Calculated properties

- GeSb₂Te₄, sheet, -1% uniaxial strain along a shortest lattice vector: PBEsol+SOC electron affinity 4.4 eV
- HfNBr, sheet: DFT (PBEsol) electron affinity 4.1 eV
- CrI3, sheet: r2SCAN meta-GGA electron affinity 4.7 eV
- Sb2Te3, sheet, +1% biaxial strain in its plane: HSE06 hybrid DFT electron affinity 4.5 eV
- GeO2, sheet: DFT (PBEsol) electron affinity 5.5 eV
- TlI (thallium iodide), sheet, +0.5% biaxial strain in its plane: DFT-LDA electron affinity 2.9 eV
- HfSeTe, sheet, +4.8% biaxial strain in its plane: DFT (PBE) (remark: doubtful) electron affinity 4.6 eV
- WMoS4, sheet, +0.75% uniaxial strain in its plane, at right angles to a shortest lattice vector: revPBE+SOC electron affinity 4.1 eV
- HfSe₂ (hafnium selenide), sheet: HSE06@PBE electron affinity 4.6 eV
- W₂MoS₃Se₃, sheet: HSE06 hybrid DFT (remark: doubtful) electron affinity 4.1 eV
- NiO2, sheet: PW91 electron affinity 6.9 eV
- AgBiCl₄ (silver bismuth chloride), sheet: DFT (PBEsol) electron affinity 4.6 eV
- GaSe (gallium selenide), sheet, -2% biaxial strain in its plane: revPBE electron affinity 3.2 eV
- CoCl₂ (cobalt chloride), sheet: HSE06 hybrid DFT electron affinity 3.9 eV
- HgGeTe2, sheet, +2.4% biaxial strain in its plane: DFT (PBEsol) (remark: doubtful) electron affinity 5.0 eV
- Hf2TiS6, sheet: DFT-LDA electron affinity 5.8 eV